DFT results

* C2H4CuN8O2 (P-1): r2SCAN+rVV10 nearest neighbours (O–H) 0.98 Å, nearest neighbours (N–N) 1.31 Å, nearest neighbours (C–N) 1.33 Å, nearest neighbours (Cu–O) 1.95 Å
* CeFe2P2 (I4/mmm): r²SCAN unscreened plasma energy of free electrons 1.89 eV, lowest plasmon 17.62 eV, plasmonic quality −ε1/ε2 at 633 nm 0.02, sunlight absorbed by an opaque piece 46 %, daylight through a 10 nm film 29 %, mean interband ε2 from 800 to 2500 nm 39
* C16H12F3NO2 (P-1): r2SCAN+rVV10 electron density of states mass 9.9 m_e, effective density of conduction states at 300 K 7.8e+20 per cm³, distance to the next conduction band 0.03 eV, hole mass 7.1 m_e, hole density of states mass 7.2 m_e, effective density of valence states at 300 K 4.9e+20 per cm³
* KGd(SO4)2·H2O (P21/c): r²SCAN electrons per atom (filled shells, H 1s) 0.3, band centre from the valence band top (filled shells, H 1s) -6.83 eV, electrons per atom (filled shells, S 3p) 1.2, band centre from the valence band top (filled shells, S 3p) -5.95 eV, electrons per atom (filled shells, O 2p) 4.9, band centre from the valence band top (filled shells, O 2p) -2.77 eV
* Th8In (I4/mmm): r²SCAN nearest neighbours (Th–In) 3.50 Å, nearest neighbours (Th–Th) 3.51 Å
* Ba3Fe2TiO9 (P63mc): r2SCAN+U volume 13.1 Å³ per atom
* La4Pd12Ag (Im-3m): r²SCAN electrons per atom (filled shells, Ag 4d) 9.8, band centre from the Fermi level (filled shells, Ag 4d) -4.80 eV
* Mg3In5 (I4/mmm): r²SCAN reflectance (450 nm) 87 %, reflectance (550 nm) 87 %, reflectance (633 nm) 86 %, reflectance (650 nm) 86 %